1. Sr₂SiO₄ in I4/mmm: HSE06 (remark: doubtful) hole eff. mass (directional harmonic avg.) 1.155 m_e
2. Li2InGaS4 in I-4: PBEsol hole eff. mass (directional harmonic avg.) 0.639 m_e, G_H 18.59 GPa, Young's modulus (Voigt–Reuss–Hill average) 48.77 GPa, elastic constant C11 57.11 GPa, elastic constant C12 30.97 GPa, elastic constant C13 38.33 GPa
3. In2GaAl2As5 in Imm2: PBEsol hole eff. mass (directional harmonic avg.) 0.102 m_e, G_H 33.93 GPa, Young's modulus (Voigt–Reuss–Hill average) 86.60 GPa, ν (Hill average) 0.276, hardness (Vickers, empirical estimate) 5.123 GPa
4. K2CdGeSe3S in Cm: SCAN hole eff. mass (directional harmonic avg.) 0.931 m_e
5. LaOAt in P4/nmm: r²SCAN+D3(BJ) (remark: doubtful) hole eff. mass (directional harmonic avg.) 0.575 m_e
6. MgAg2I4 in I-42m: PBEsol hole eff. mass (directional harmonic avg.) 0.578 m_e, G_H 5.78 GPa, Young's modulus (Voigt–Reuss–Hill average) 15.24 GPa, elastic constant C11 18.89 GPa, elastic constant C12 10.76 GPa, elastic constant C13 12.28 GPa
7. Bi₂Sb₄Se₃Te₆ in Cm: r²SCAN+D3(BJ)-ATM hole eff. mass (directional harmonic avg.) 0.127 m_e
8. Ba4SbAsH2 in Imma: HSE06 hole eff. mass (directional harmonic avg.) 0.408 m_e, ΔH_mix relative to Ba₂SbH (P4/nmm) and Ba₂AsH (P4/nmm) 8.550 meV/atom
9. PtSnZrSeS₅ in Cm: rev-vdW-DF2 hole eff. mass (directional harmonic avg.) 0.712 m_e, ΔH_mix relative to ZrSnPtS₆ (Cm) and ZrSnPtSe₆ (Cm) 1.250 meV/atom
10. In5P4As in I-4: r2SCAN hole eff. mass (directional harmonic avg.) 0.141 m_e
11. Cd2Mg2STe3 in Cm: r2SCAN hole eff. mass (directional harmonic avg.) 0.362 m_e
12. Sr₂Ba₂SeTe₃ in Cmmm: HLE17 hole eff. mass (directional harmonic avg.) 0.628 m_e